With r²SCAN, we obtain for the coherent twin boundary on (111) in GaAs in F-43m (a rotation twin, with 2×10²⁰ free electrons per cm³) a normal displacement across the fault (positive for expansion) of 0.011 Å.

With r²SCAN, we obtain for the inclusion of four hexagonally stacked layers on (111) in beryllium selenide in F4̄3m (both boundaries taken together) a normal displacement across the fault (positive for expansion) of 0.072 Å and an electron potential energy discontinuity at the fault, positive if higher on the cation-face side of -0.022 eV.

Calculations on an intrinsic (111) stacking fault in compositionally disordered zinc-blende CdTe₀.₆₆₇Se₀.₃₃₃ (without solute segregation) with r²SCAN yield a rigid-body expansion along the fault-plane normal of 0.011 Å.

With r²SCAN, we obtain for the antiphase boundary on (111) in Ni₃Ga in Pm3̄m (1/2[11̄0] translation, with the structure then moved off ideal parallel to the fault plane) (remark: rough) a normal displacement across the fault (positive for expansion) of -0.01 Å.

With r²SCAN, we obtain for the inversion domain boundary of the type IDB* on (10-10) in InN in P63mc (with 2×10²⁰ free holes per cm³) a normal displacement across the fault (positive for expansion) of 0.059 Å.

With r²SCAN, we obtain for the intrinsic stacking fault on (111) in BAs in F-43m (under 2% tensile biaxial strain in the plane) a normal displacement across the fault (positive for expansion) of 0.057 Å and an electron potential energy discontinuity at the fault, positive if higher on the cation-face side of -0.073 eV.

Calculations on the coherent twin boundary on (111) in carbon in Fd3̄m (hole concentration 2×10²⁰ cm⁻³) with r²SCAN yield a normal displacement across the fault (positive for expansion) of 0.028 Å.

With r²SCAN, we obtain for the intrinsic stacking fault on (111) in germanium in Fd3̄m (n-type, carrier concentration 10×10²⁰ cm⁻³) a normal displacement across the fault (positive for expansion) of 0.041 Å.